{"compound": "CHCHCH adsorbed on the TiSi2 (131) facet terminated by silicon and titanium (C54 structure, a axis shortest, c axis longest)", "method": "RPBE//rev-vdW-DF2", "remark": "the same calculation in rev-vdW-DF2 missed its lab check", "E_f (vs. CH4(g), H2(g)) [eV]": 3.51}
{"compound": "interstitial H near the interface of amorphous Al2O3 on amorphous SiO2", "system": "4.7 Å into the amorphous SiO2 from interface 1, bonded to 1 O at charge +1, bonded to 1 Si at charge -1, Fermi level at the VBM of amorphous Al2O3, against H2 molecules", "method": "r2SCAN", "remark": "one site in one model; includes a wider rearrangement of the stack; not checked against measurements", "defect formation energy in charge state +1 [eV]": -1.99}
{"compound": "interstitial O near the interface of HfO2/SiO2 on Si(001)", "system": "2.0 Å into the amorphous SiO2 from interface 2, the first interface of SiO2 with HfO2, bonded to 1 Hf + 1 Si at charge -2, Fermi level at the VBM of Si, against O2 molecules", "method": "HSE06", "remark": "one site in one model; not checked against measurements", "defect formation energy in charge state -2 [eV]": -1.97}
{"compound": "CCC on the mixed cobalt/silicon-terminated CoSi2 (110) surface", "method": "rev-vdW-DF2", "remark": "this method missed its lab check", "E_f (vs. CH4(g), H2(g)) [eV]": 5.49}
{"compound": "CH2 adsorbed on Si-terminated MnP-type RhSi(011) (axes b < a < c) precovered with 8.8 CH3 per nm²", "system": "supercell area of 1.58 nm²", "method": "rev-vdW-DF2", "remark": "this method missed its lab check on clean surfaces; the layer has a lower arrangement that the search missed; the search may have missed a lower arrangement of the layer", "E_f (vs. CH4(g), H2(g)) [eV]": 1.58}
{"compound": "Al vacancy near the interface of pseudomorphic Al0.25Ga0.75N on GaN(0001)", "system": "3.5 Å into the Al0.25Ga0.75N from interface 2, the N face, (000-1), of GaN against Al0.25Ga0.75N, at a site bonded to 4 N, Fermi level at the VBM of GaN, against fcc Al", "method": "r2SCAN", "remark": "one site in one model; the defect moves or rebonds away from this site; not checked against measurements", "defect formation energy in charge state +4 [eV]": 9.59, "defect formation energy in charge state +3 [eV]": 9.10, "defect formation energy in charge state +2 [eV]": 9.41}
{"compound": "BCl adsorbed on Rh(100)", "method": "r2SCAN+rVV10//rev-vdW-DF2", "remark": "the same calculation in rev-vdW-DF2 missed its lab check", "formation energy relative to BH3(g), HCl(g) and H2(g) [eV]": -3.35}
{"compound": "CH2CHCHCH/Ir(100)", "method": "rev-vdW-DF2", "remark": "this method missed its lab check", "E_f (vs. CH4(g), H2(g)) [eV]": 2.07}
{"compound": "adsorbed CH3NC(CH2)N on θ-CuAl2(101) with mixed Al/Cu termination", "method": "RPBE//rev-vdW-DF2", "remark": "the same calculation in rev-vdW-DF2 missed its lab check", "formation energy relative to CH4(g), NH3(g) and H2(g) [eV]": 4.49}
{"compound": "interstitial H near the a-La2O3/a-SiO2 interface", "system": "2.4 Å from interface 1 in a-SiO2, bonded to 1 O for q = +1 and to 1 Si for q = -1, EF at the VBM of a-La2O3, relative to H2 molecules", "method": "r2SCAN", "remark": "one site in one model; includes a wider rearrangement of the stack; not converged with the cell's size; not checked against measurements", "defect formation energy in charge state -1 [eV]": 3.23}
{"compound": "N on O's site near the interface of amorphous Al2O3 on amorphous InGaZnO4", "system": "2.6 Å into the amorphous Al2O3 from interface 2, at a site bonded to 2 Al, Fermi level at the VBM of amorphous InGaZnO4, against N2 molecules and O2 molecules", "method": "r2SCAN", "remark": "one site in one model; not checked against measurements", "defect formation energy in charge state 0 [eV]": 5.23, "defect formation energy in charge state -1 [eV]": 7.06}
{"compound": "F interstitial in amorphous InGaZnO4 (cooling rate 3 K/ps)", "system": "at a site where it rests at charge -1 as a fluoride ion, with F bonded to Zn at 2.04 Å, In at 2.23 Å, Zn at 2.30 Å, In at 2.43 Å, Fermi level at the conduction band minimum, against ½F2", "method": "DD-PBE0", "remark": "a learned potential made the glass; not checked against measurements; one site in one model; includes a lasting rearrangement of the glass", "formation energy in charge state -1 [eV]": -3.60}
{"compound": "SiH2CH3/CoSi(100) (Co/Si termination, acac precoverage 2.6 × 10¹⁴ cm⁻²)", "system": "1.56 nm² cell, acac: acetylacetonate", "method": "rev-vdW-DF2", "remark": "this method missed its lab check on clean surfaces", "formation energy relative to CH4(g), SiH4(g) and H2(g) [eV]": 0.21}
{"compound": "CH3CNCH(CH2)CH2 adsorbate on NiAl(100), Al-terminated", "method": "RPBE//rev-vdW-DF2", "remark": "the same calculation in rev-vdW-DF2 missed its lab check", "formation energy relative to CH4(g), NH3(g) and H2(g) [eV]": 4.98}
{"compound": "O vacancy near the amorphous SiO2/β-Ga2O3(010) interface", "system": "3.1 Å into the amorphous SiO2 from interface 1, at a site bonded to 2 Si, Fermi level at the VBM of β-Ga2O3, against O2 molecules", "method": "HSE06", "remark": "one site in one model; not checked against measurements", "defect formation energy in charge state 0 [eV]": 5.05}
{"compound": "Al(CH3)I adsorbed on Al/Cu-terminated η2-CuAl (001) (b < c < a axis convention)", "method": "rev-vdW-DF2", "remark": "this method missed its lab check", "formation energy relative to Al(s), CH4(g), HI(g) and H2(g) [eV]": -1.55}
{"compound": "H adatom on Al-terminated RuAl(100) at an H precoverage of 13.6 nm⁻²", "system": "supercell area of 1.61 nm²", "method": "RPBE//rev-vdW-DF2", "remark": "the same calculation in rev-vdW-DF2 missed its lab check on clean surfaces", "formation energy E_f with respect to gaseous H2 [eV]": -0.14}
{"compound": "SiH2Cl on the Si-terminated (112) surface of tetragonal MoSi2 bearing 1.8 C6H6 species per nm²", "system": "supercell area of 1.65 nm²", "method": "r2SCAN+rVV10//rev-vdW-DF2", "remark": "the same calculation in rev-vdW-DF2 missed its lab check on clean surfaces", "formation energy relative to SiH4(g), HCl(g) and H2(g) [eV]": -1.57}
{"compound": "CHOH on C6H6-precovered Mo(321) (1.2 C6H6/nm²)", "system": "supercell area of 1.67 nm²", "method": "r2SCAN+rVV10//rev-vdW-DF2", "remark": "the same calculation in rev-vdW-DF2 missed its lab check on clean surfaces", "formation energy relative to CH4(g), H2O(g) and H2(g) [eV]": 1.04}
{"compound": "H_O (one H on an O site) in amorphous In-Sn-Zn oxide with In:Sn:Zn = 4:1:1", "system": "site-averaged, EF at the CBM, relative to ½O2 and ½H2", "method": "DD-PBE0", "remark": "a learned potential made the glass; not checked against measurements; some of its traps are shallow in r2SCAN, and may ionise in a larger cell; at some sites another trap is over 1 eV lower", "formation energy in charge state -1 [eV]": 4.46}
{"compound": "O interstitial defect near the Al2SiO5–GaN(0001) interface", "system": "1.3 Å into the GaN from interface 2, the N face, (000-1), of GaN against Al2SiO5, bonded to 4 Ga at charge +2, bonded to 3 Ga at charge -2, Fermi level at the VBM of GaN, against O2 molecules", "method": "HSE06", "remark": "one site in one model; includes a wider rearrangement of the stack; the defect moves or rebonds away from this site; its depth differs with its charge; not checked against measurements", "defect formation energy in charge state +2 [eV]": -2.07}
{"compound": "CH3CH2O(ads) on Ru(0001) with an initial acetylacetonate coverage of 2.5 per nm²", "system": "1.59 nm² cell, acac: acetylacetonate", "method": "rev-vdW-DF2", "remark": "this method missed its lab check on clean surfaces; an adsorbed state may be short-lived", "formation energy relative to CH4(g), H2O(g) and H2(g) [eV]": 1.02}
{"compound": "Ga_As near the Al2O3/As-terminated GaAs(001) interface", "system": "6.5 Å into the GaAs from interface 2, the lower As-terminated (001) face of GaAs against Al2O3, at a site bonded to 4 Ga, Fermi level at the VBM of GaAs, against α-Ga and grey As", "method": "HISS", "remark": "one site in one model; a hybrid's energy for a metal is a doubtful reference; not checked against measurements", "defect formation energy in charge state -1 [eV]": 3.27, "defect formation energy in charge state -2 [eV]": 4.23}
{"compound": "interstitial H near the interface of Si3N4 on the polar faces of GaN", "system": "5.0 Å into the amorphous Si3N4 from interface 1, the Ga face, (0001), of GaN against Si3N4, bonded to 1 N at charge +1, bonded to 1 Si at charge -1, Fermi level at the VBM of GaN, against H2 molecules", "method": "HISS", "remark": "one site in one model; not checked against measurements", "defect formation energy in charge state 0 [eV]": 2.14, "defect formation energy in charge state -1 [eV]": 3.91}